DFT results

Formula, Symmetry, Case, Theory, Remark, Result
1T-HfS2, P-3m1, carriers: electrons, "PBEsol, with HSE06's band energies", -, "electron mobility along c, where the crystal is tetragonal, trigonal or hexagonal 14 cm²/(V s); weighted electron mobility, the mobility times the density-of-states mass to the power 3/2 110 cm²/(V s); momentum relaxation time of electrons 14 fs; size of the Seebeck coefficient with 10¹⁸ electrons per cm³, by that model 540 μV/K; electrons' density-of-states mass on HSE06's bands 2.05 mₑ"
KPrCdZnS4, P3m1, carriers: electrons, "PBEsol, with HSE06's band energies", not converged, "electron mobility along c, where the crystal is tetragonal, trigonal or hexagonal 21 cm²/(V s)"
Al3AsP2, I-4m2, carriers: electrons, "PBEsol, with HSE06's band energies", not converged, "electron mobility along c, where the crystal is tetragonal, trigonal or hexagonal 550 cm²/(V s)"